Calculated properties

1. Sr2Ni3AuSb4 in P-4m2, 121Sb Mössbauer spectrum: DFT-r2SCAN ⟨δ⟩ relative to InSb 0.67 mm/s
2. trigonal Sb$_3$Te$_2$S in P$\bar{3}$m1, no. 164: r²SCAN+rVV10 volume-normalized absorption cross section of a small nanosphere in water (400–700 nm) 6.9 μm²/μm³, volume-normalized absorption cross section of a small nanosphere in water (700–1350 nm) 1.6 μm²/μm³
3. monoclinic LiAg$_2$NpS$_4$ in P2/m, no. 10: DFT-r2SCAN Np-projected spin moment magnitude from a calculation with spin-orbit coupling 2.34 μ_B
4. tetragonal ScNbCo$_2$ in P4/mmm, no. 123: DFT-r2SCAN relative change in magnetic moment per unit volumetric strain, (dM/M)/(dV/V) 1.16, bulk modulus −V(∂P/∂V) 139 GPa
5. tetragonal Ba$_2$Pt$_4$In$_3$Sb in P$\bar{4}$m2, no. 115: DFT-r2SCAN Ba 5p orbital occupancy per atom 6.0, occupied Ba 5p band centre relative to E$_F$ -13.54 eV, Pt 5d orbital occupancy per atom 9.2, occupied Pt 5d band centre relative to E$_F$ -3.05 eV, In 5s orbital occupancy per atom 1.4, occupied In 5s band centre relative to E$_F$ -5.71 eV
6. Sc2Ni9Zn in P4/mmm: DFT-r2SCAN net magnetic moment μ 0.22 μ_B/atom
7. Ca4BiNTe in Cmcm: r²SCAN shifted to the HSE06 gap + SOC n$_a$(589 nm) 3.24, index of refraction along b at a wavelength of 589 nm 3.17, RI at 589 nm (along c) 3.17
8. rhombohedral Pb$_4$GaSb$_3$O$_{13}$ in R3m, no. 160, 121Sb Mössbauer effect: DFT-r2SCAN Sb isomer shift δ (vs. InSb) 8.14 mm/s, Sb Mössbauer quadrupole coupling constant e²qQ 5.76 mm/s, electric field gradient V$_{zz}$ at Sb -13.1 ×10²¹ V/m², Sb quadrupolar asymmetry parameter η$_Q$ 0.03
9. YRh2Ir3 in P6/mmm, 193Ir Mössbauer spectrum: DFT-r2SCAN iridium isomer shift referenced to metallic iridium 1.21 mm/s
10. SmNiSb in F-43m: DFT-r2SCAN (remark: 4f levels left out) energy above the convex hull 0.0 meV per atom, calculated density 8.32 g cm⁻³, ΔH$_f$ (incl. SOC) -0.977 eV/atom
11. La5Gd3O12 in P1, 155Gd Mössbauer spectrum: DFT-r2SCAN average Mössbauer isomer shift (IS) referenced to a source in a matrix of SmPd$_3$ 0.51 mm/s
12. orthorhombic LiCd$_2$MoF$_8$ in Cmmm, no. 65: DFT-HSE06 largest absolute integrated magnetization in any Mo atomic sphere 1.76 μ_B